Computed values

Cd3Zn2Se4Te [Imm2]; optPBE-vdW (remark: doubtful: the gap is so narrow that the bands may be inverted); mean electron effective mass 0.05 m_e
MgCd2SeTe2 [P3m1]; DFT-PBEsol; mean electron effective mass 0.09 m_e
BaCa$_2$Br$_6$ [P$\bar{3}$1m]; DFT-r2SCAN (remark: doubtful); mean electron effective mass 0.36 m_e
Ge$_2$BiNbO$_6$ [R3]; DFT-r2SCAN; mean electron effective mass 1.88 m_e
LaLiOSe [P4/nmm]; DFT-PBEsol; mean electron effective mass 0.46 m_e
Cu2HOCl [P4mm]; HSE06+D3(BJ); mean electron effective mass 0.38 m_e
HgAlPSe [R3m]; DFT-PBEsol; mean electron effective mass 0.06 m_e
Cs$_2$TaOI$_4$Br [I4mm]; DFT (LDA); mean electron effective mass 0.84 m_e
Mg$_2$BeO$_3$ [Cc]; DFT-r2SCAN; mean electron effective mass 0.40 m_e
CdPb₂SSeTe [No. 8]; GAM (remark: doubtful: it relaxed to a cell whose proportions differ from the given one's by over 8%); mean electron effective mass 0.31 m_e
Al$_2$Se$_5$ [C2/m]; optB88-vdW; mean electron effective mass 0.26 m_e
RaAl2H6 [R3m]; r²SCAN+SOC; mean electron effective mass 0.64 m_e
Cu3Sc3SeS5 [P31m]; DFT-r2SCAN (remark: doubtful); mean electron effective mass 1.28 m_e
CaICl [C2/m]; r²SCAN+rVV10 (remark: doubtful); mean electron effective mass 1.06 m_e
Sr$_2$PtSe [P4/mmm]; WC+SOC; mean electron effective mass 0.17 m_e
K5AuSb2 [R-3m]; DFT-PBEsol; mean electron effective mass 0.20 m_e
Cs$_2$PbF$_2$Cl$_2$ [I4/mmm]; r²SCAN+rVV10+SOC; mean electron effective mass 0.67 m_e
GaVO$_4$ [Cmcm]; PBEsol+U (remark: doubtful); mean electron effective mass 2.62 m_e
AuSbO4 [I-4]; DFT (LDA); mean electron effective mass 0.46 m_e
NaInI$_4$ [I$\bar{4}$]; DFT-PBEsol; mean electron effective mass 0.65 m_e
MgCdZn$_2$Te$_3$S [Cm]; DFT (LDA); mean electron effective mass 0.10 m_e
HgPb$_3$S$_3$Se [R3m]; WC (remark: doubtful); mean electron effective mass 0.22 m_e
TaRuP [F$\bar{4}$3m]; DFT (LDA); mean electron effective mass 0.29 m_e
Y2Sc3In2N7 [R3m]; DFT-PBEsol; mean electron effective mass 0.43 m_e